Within GGA-PBEsol, Al substituting for Cu at the (211) twin boundary in θ-CuAl2 (1.36 solute atoms per nm²) (remark: not checked against measurements; may include another fault beside the boundary) is found to have an energy of segregation from the same kind of site in bulk CuAl2 to the most stable site (negative if bound) of -0.38 eV.